Calculations on AgBC4N4 in P-43m (-1.6% (001) biaxial strain) with HSE yield an onset of strong absorption (10 per μm) of 6.102 eV, a reflectance at 589 nm of 4.676 %, a refractive index at 589 nm of 1.552, an extinction coefficient at 589 nm of 0.000, a refractive index at 193 nm of 1.898 and an extinction coefficient at 193 nm of 0.464. Calculations on MnAgTl2Te4 in I-42m with PET-OMat-S (machine-learned potential) yield a bulk modulus of 29 GPa. Calculations on MnNi5Cu2 in I4/mmm with MACE-MPA-0 (machine-learned potential) yield a formation energy of -0.04 eV per atom. Calculations on FeCo2Ga in P4/mmm with PBEsol+SOC yield a density of states within about 0.2 eV of the Fermi level of 0.473 states/eV per atom, a largest spin moment on one atom of 2.712 μB and a largest orbital moment on one atom, in size of 0.057 μB.